Simulation summary

compound & system & method & remark & result \\
\hline
reaction of the HF2⁻ anion with Hf(OH)3–OHf(OH)3 (model compound for HfO2) that cleaves the Hf–O linkage in water & 6 further explicit waters, etchant at 1 mol/L, a path on which the metal first binds the new group & ωB97M-V/SMD//B3LYP-D4 & this method missed its lab check; includes the metal's uptake of water; the metal may hold too few waters; forms with a further bridge, which can be much lower, were left out & Gibbs energy of the reactant complex relative to the separated reactants (25 °C) -132.2 kJ/mol; Gibbs energy of the first transition state relative to the separated reactants (Hf-F forms, 25 °C) -100.2 kJ/mol; Gibbs energy of the first intermediate relative to the separated reactants (with the bond whole and a new group other than water on the metal, 25 °C) -155.2 kJ/mol; Gibbs energy of the second transition state relative to the separated reactants (Hf-F forms, 25 °C) -132.9 kJ/mol; Gibbs energy of the second intermediate relative to the separated reactants (with the bond whole and a new group other than water on the metal, 25 °C) -191.7 kJ/mol; Gibbs energy of the third transition state relative to the separated reactants (Hf-O breaks, 25 °C) -135.9 kJ/mol \\
beta-Si3N4 & Rh dopant on a Si site (Rh_Si), charge 0, spin 1/2, about Cs symmetry, nucleus: N with 3 Si at 1.72 Å, 4.41 Å from the atom with the most spin & hybrid DFT (HSE06) & - & isotropic ¹⁴N hyperfine coupling a 4.00 MHz; axial ¹⁴N hyperfine coupling b (A∥ = a + 2b) 0.97 MHz; quadrupole coupling eQVzz/h of ¹⁴N -2.19 MHz; field-gradient asymmetry η 0.21; net spin on the atom (in its Voronoi cell) 0.017 electrons; net s spin on the atom (in its PAW sphere) 0.001 electrons \\
amorphous 2:1:3 indium-gallium-zinc oxide & O atom (bonded to 3 In and 1 Zn; 3.31 Å from the defect) at an O vacancy (charge 0; the missing O was bonded to 3 In and 1 Zn; nearest metals In at 1.7 Å, Zn at 1.9 Å, In at 2.5 Å, In at 2.6 Å and In at 3.2 Å) & HSE06 on r2SCAN geometries & such values missed their lab check; a learned potential made the glass; includes a lasting rearrangement of the glass & quadrupole coupling C_Q of ¹⁷O 1.52 MHz \\
second transition state in the aqueous cleavage of the B-O bond of BF2-OSi(OH)3 (a cluster model of borosilicate glass) by HF with HCl & 3 further explicit waters, etchant at 1 mol/L, its parts already together, associative path; at this point: H transfer & ωB97M-V/SMD//B3LYP-D4 & - & B-O Wiberg bond order (bond to the leaving group) 0.62; intrinsic atomic orbital charge on the central B 1.09 e; intrinsic atomic orbital charge on the leaving O -0.81 e \\